Calculated properties

amorphous SiO2 with 4.1 OH per 100 Å² of surface, reaction [C5H7O2]* + MoF6 → F* + [C5H7O2]MoF5* at a full inhibitor layer of acetylacetone (enol) (bound by Hacac → C5H7O2* + H*; 0.7 per nm²), 1.45 nm² cell, gas at 10 Pa by transition-state theory on r²SCAN+rVV10 (remark: not checked against measurements; a product has no bond to the surface, and might desorb; an unconfirmed saddle; one patch of a glass that a learned potential made; other bonds change too; the product can fall back, so it assumes a further step that takes 1 s; the slab has a lower form; with estimated vibrations) → log10 of the site-normalized net reaction rate in s⁻¹ at 250 °C, with competing channels neglected -4.7, log10 of the site-normalized net reaction rate in s⁻¹ at 400 °C, with competing channels neglected -6.4, log10 of the site-normalized net reaction rate in s⁻¹ at 550 °C, with competing channels neglected -7.5
clean (110) surface of tungsten, reaction HfCl4 → HfCl3* + Cl* at a full inhibitor layer of 1,2-ethanedithiol (bound by ethanedithiol → C2H4* + 2 S* + H2; 2.0 per nm²), less one molecule per cell,, 1.48 nm² cell, gas at 10 Pa by transition-state theory on optB88-vdW//r²SCAN+rVV10 (remark: not checked against measurements; from a constrained structure, not a true saddle; the inhibitors move aside, over an unknown barrier; the product can fall back, so it assumes a further step that takes 1 s; with estimated vibrations) → log10 of the site-normalized net reaction rate in s⁻¹ at 150 °C, with competing channels neglected -2.6, log10 of the site-normalized net reaction rate in s⁻¹ at 250 °C, with competing channels neglected -2.0, log10 of the site-normalized net reaction rate in s⁻¹ at 350 °C, with competing channels neglected -1.7
amorphous Al2O3 with 7.2 OH per 100 Å² of surface, reaction O-H* + MoO2Cl2 → O-MoO2Cl* + HCl at a full inhibitor layer of 1,2,4-triazole (bound by triazole + OH* → C2H2N3* + H2O; 2.7 per nm²), less one molecule per cell,, 1.11 nm² cell, gas at 10 Pa by transition-state theory on ωB97M-V//r²SCAN+rVV10 (remark: not checked against measurements; one patch of a glass that a learned potential made; the slab has a lower form; with estimated vibrations) → log10 of the site-normalized net reaction rate in s⁻¹ at 250 °C, with competing channels neglected 4.2, log10 of the site-normalized net reaction rate in s⁻¹ at 400 °C, with competing channels neglected 4.1, log10 of the site-normalized net reaction rate in s⁻¹ at 550 °C, with competing channels neglected 3.9
OH/NH-covered β-Si3N4(0001), with 6.0 OH nm⁻² and 6.0 NH nm⁻², reaction O-H* + HfCp2Me2 → O-Hf(C5H5)2Me* + CH4 (HfCp2Me2 = bis(cyclopentadienyl)dimethylhafnium), 1.50 nm² cell, gas at 10 Pa by transition-state theory on optB88-vdW//r²SCAN+rVV10 (remark: r2SCAN+rVV10 missed its lab check on sticking probabilities; the slab has a lower form) → log10 of the site-normalized net reaction rate in s⁻¹ at 150 °C, with competing channels neglected 3.0, log10 of the site-normalized net reaction rate in s⁻¹ at 250 °C, with competing channels neglected 2.1, log10 of the site-normalized net reaction rate in s⁻¹ at 350 °C, with competing channels neglected 1.5, log10 of the site-normalized net reaction rate in s⁻¹ at 450 °C, with competing channels neglected 1.1
clean (0001) surface of ruthenium, reaction Hf(NEtMe)4 → C12H31HfN4* + H* (by C-H scission; Hf(NEtMe)4 = tetrakis(ethylmethylamido)hafnium) at a full inhibitor layer of aniline (bound by aniline → C6H6N* + ½ H2; 1.9 per nm²), less one molecule per cell,, 1.57 nm² cell, gas at 10 Pa by transition-state theory on optB88-vdW//r²SCAN+rVV10 (remark: not checked against measurements; assumes that the H is carried off; with estimated vibrations) → log10 of the site-normalized net reaction rate in s⁻¹ at 150 °C, with competing channels neglected 4.1, log10 of the site-normalized net reaction rate in s⁻¹ at 250 °C, with competing channels neglected 4.1, log10 of the site-normalized net reaction rate in s⁻¹ at 350 °C, with competing channels neglected 4.0
amorphous HfO2 with 6.7 OH per nm², reaction [C6H13S]* + Hf(NMe2)4 → NMe2* + [C6H13S]Hf(NMe2)3 (Hf(NMe2)4 = tetrakis(dimethylamido)hafnium) at a full inhibitor layer of hexanethiol (bound by HexSH + OH* → C6H13S* + H2O; 4.2 per nm²), 1.19 nm² cell, gas at 10 Pa by transition-state theory on rev-vdW-DF2//r²SCAN+rVV10 (remark: not checked against measurements; from a constrained structure, not a true saddle; in the adsorbed product the ligand only bridges to the surface; one patch of a glass that a learned potential made; the constraint may raise the top; the products lie above the transition state; the separated products may be too high; with estimated vibrations) → log10 of the site-normalized net reaction rate in s⁻¹ at 150 °C, with competing channels neglected -28.9, log10 of the site-normalized net reaction rate in s⁻¹ at 250 °C, with competing channels neglected -24.9, log10 of the site-normalized net reaction rate in s⁻¹ at 350 °C, with competing channels neglected -22.2